Simulation summary

compound, symmetry, case, experiment, theory, remark, result
trigonal TiMo3CN3, #156, +1.6% biaxial strain in the (0001) plane, -, r2SCAN, -, lattice parameter along the a axis 2.922 angstrom; c-axis lattice parameter 11.13 angstrom; ρ_calc 7.864 g/cm³; mean nearest-neighbour distance 2.169 angstrom; shortest Mo nearest-neighbour distance 2.152 angstrom; longest Mo bond length in the first coordination shell 2.257 angstrom
trigonal Ga2AlP2Sb, #156, -, -, PBE, -, lattice parameter along the a axis 4.054 angstrom; c-axis lattice parameter 9.995 angstrom; ρ_calc 4.088 g/cm³; mean nearest-neighbour distance 2.430 angstrom
LaYAl2O6, R32, -0.8% biaxial strain in the (0001) plane, -, PBE, -, lattice parameter along the a axis 5.320 angstrom; c-axis lattice parameter 13.05 angstrom; ρ_calc 5.884 g/cm³; mean nearest-neighbour distance 1.993 angstrom; shortest Al nearest-neighbour distance 1.898 angstrom; longest Al bond length in the first coordination shell 1.921 angstrom
tetragonal BaSrHf2O6, #123, +3% biaxial strain in the (110) plane, -, PBEsol, -, lattice parameter along the a axis 4.148 angstrom; c-axis lattice parameter 8.497 angstrom; ρ_calc 7.710 g/cm³; mean nearest-neighbour distance 2.241 angstrom; shortest Ba nearest-neighbour distance 2.860 angstrom; longest Ba bond length in the first coordination shell 3.009 angstrom
tetragonal Nb4N3, -, -, "a = 4.382, c = 8.632 Å (tetragonal ordered); NbN0.75 (alloy, γ, I4/mmm): density 8.32 g/cm³ (pycnometric)", PBEsol, -, lattice parameter along the a axis 4.359 angstrom; c-axis lattice parameter 8.581 angstrom; ρ_calc 8.426 g/cm³; mean nearest-neighbour distance 2.155 angstrom
trigonal Se, -, -, "a = 4.36, c = 4.95 Å (gray (hexagonal))", PBE, doubtful, lattice parameter along the a axis 4.485 angstrom
orthorhombic ZrTiSiGe, #25, -, -, PBEsol, -, lattice parameter along the a axis 3.768 angstrom; lattice parameter b 3.820 angstrom; c-axis lattice parameter 4.586 angstrom; ρ_calc 6.033 g/cm³; mean nearest-neighbour distance 2.683 angstrom; shortest Ge nearest-neighbour distance 2.683 angstrom
orthorhombic Al3B5C, #38, +3% biaxial strain in the (001) plane, -, PBE, -, lattice parameter along the a axis 3.608 angstrom; lattice parameter b 3.018 angstrom; c-axis lattice parameter 15.14 angstrom; ρ_calc 2.962 g/cm³; mean nearest-neighbour distance 1.932 angstrom; shortest Al nearest-neighbour distance 2.359 angstrom
hexagonal Cu2AsCl, #187, at 4 GPa, -, PBE+D3(BJ), -, lattice parameter along the a axis 4.026 angstrom; c-axis lattice parameter 15.43 angstrom; ρ_calc 5.460 g/cm³; mean nearest-neighbour distance 2.284 angstrom; shortest Cu nearest-neighbour distance 2.325 angstrom; longest Cu bond length in the first coordination shell 2.534 angstrom
orthorhombic WTiO4, #65, -3% uniaxial strain along [100], -, PBE, -, lattice parameter along the a axis 6.484 angstrom; lattice parameter b 6.902 angstrom; c-axis lattice parameter 2.922 angstrom; ρ_calc 7.509 g/cm³; mean nearest-neighbour distance 1.971 angstrom; shortest Ti nearest-neighbour distance 1.958 angstrom
orthorhombic TiNbO4, #65, -, -, PBEsol, -, lattice parameter along the a axis 6.619 angstrom; lattice parameter b 6.750 angstrom; c-axis lattice parameter 2.957 angstrom; ρ_calc 5.148 g/cm³; mean nearest-neighbour distance 1.984 angstrom
CrPtS4, P2/m, +3% biaxial strain in the (100) plane, -, rVV10, -, lattice parameter along the a axis 4.951 angstrom; lattice parameter b 3.656 angstrom; c-axis lattice parameter 6.268 angstrom; ρ_calc 5.493 g/cm³; mean nearest-neighbour distance 2.427 angstrom; shortest Cr nearest-neighbour distance 2.420 angstrom
tetragonal FeCoGa2, #123, -2.4% uniaxial strain along [110], -, PBEsol, -, lattice parameter along the a axis 2.812 angstrom; c-axis lattice parameter 5.770 angstrom; ρ_calc 9.258 g/cm³; mean nearest-neighbour distance 2.435 angstrom; shortest Fe nearest-neighbour distance 2.434 angstrom; longest Fe bond length in the first coordination shell 2.474 angstrom
orthorhombic MnO2, #58, +3% uniaxial strain along [001], unstrained MnO2 (phase not stated): density 5.03 g/cm³ (given as specific gravity), PBEsol, -, lattice parameter along the a axis 4.272 angstrom; lattice parameter b 4.397 angstrom; c-axis lattice parameter 2.917 angstrom; ρ_calc 5.269 g/cm³; mean nearest-neighbour distance 1.873 angstrom; shortest O nearest-neighbour distance 1.873 angstrom
monoclinic MnFeGaAs, #4, -, -, PBEsol, -, lattice parameter along the a axis 4.644 angstrom; lattice parameter b 4.632 angstrom; c-axis lattice parameter 4.689 angstrom; ρ_calc 8.416 g/cm³; mean nearest-neighbour distance 2.355 angstrom; β (conventional cell) 92.23 °
trigonal ordered MoSe0.5Te1.5, #156, +0.8% uniaxial strain along [0001], -, rev-vdW-DF2, -, lattice parameter along the a axis 3.474 angstrom; c-axis lattice parameter 13.90 angstrom; ρ_calc 7.471 g/cm³; mean nearest-neighbour distance 2.672 angstrom; shortest Se nearest-neighbour distance 2.569 angstrom; longest Se bond length in the first coordination shell 2.569 angstrom